Calculated properties

a free-standing (010) film of 6 cation layers cut from polar orthorhombic (Pca21) HfO2, polar axis c, at +3% biaxial strain, bare / r2SCAN+rVV10 (remark: this method missed its lab check; it may have no barrier to the lower form; only metastable) / expansion (+) or contraction (−) of the 1–2 cation layer spacing relative to bulk (numbering starts at the outermost layer, both faces averaged) -5.0 % / expansion (+) or contraction (−) of the 2–3 cation layer spacing relative to bulk (numbering starts at the outermost layer, both faces averaged) 0.6 % / expansion (+) or contraction (−) of the 3–4 cation layer spacing relative to bulk (numbering starts at the outermost layer, both faces averaged) -1.6 %
tetragonal (P42/nmc) ZrO2 with Ce on 6.25% of the cation sites, stress-free, one quasi-random Zr30Ce2O64 cell / HSE06 (remark: not checked against measurements) / average ion-clamped dielectric constant ε$_{∞}$ 4.80
Ruddlesden-Popper Ca3Zr2O7, (001) film at +2% biaxial strain, space group Cmc21 / r2SCAN+rVV10 (remark: not checked against measurements) / strain energy referenced to the fully relaxed, stress-free cell 135.8 meV per formula unit / average in-plane normal stress (positive in tension) 5.2 GPa
isolated slab of 3 cation layers cleaved from bulk rutile GeO$_{2}$ (P42/mnm) along the (110) plane, without adsorbed species / one-shot HSE06 on r2SCAN+rVV10 orbitals and geometries (remark: not checked against measurements) / surface formation energy (mean of both faces) 1.15 J/m² / E − E$_{bulk}$(rutile, P42/mnm) 427.9 meV per cation
SiMe3Cl adsorbed on hydroxylated wurtzite ZnO(10-10), with 3.0 terminal OH, 3.0 bridging OH and 3.0 H2O per nm², coverage 0.75 × 10¹⁴ cm⁻², molecular state / rev-vdW-DF2//r2SCAN+rVV10 (remark: not checked against measurements; at best metastable, as a reacted form is lower in r2SCAN+rVV10) / energy of adsorption, negative when adsorption is favorable -0.43 eV
NiSi2 in Fm-3m, free-standing 0.38 nm thick (110) film, 2 atomic layers / r2SCAN (remark: this method missed its lab check on elements' work functions) / work function Φ 4.47 eV
the gas-phase ion-pair formation e⁻ + ReF6 → ReF5⁺ + F⁻ + e⁻ / CCSD(T)//ωB97X-D3(BJ) (remark: not checked against measurements; some of this molecule's thresholds have a large triples correction) / thermochemical onset at 0 K 10.93 eV
2H-MoSe2 (P63/mmc) with Br on 1.56% of the Se sites (5.0×10²⁰ cm⁻³), bulk layered crystal, periodic array of neutral dopants, at the undoped r2SCAN+rVV10 lattice, no spin-orbit coupling / LAK on r2SCAN+rVV10 geometries (remark: the same calculation in HSE06 missed its lab check) / calculated bandgap shift upon doping, measured between the host-like band edges -0.065 eV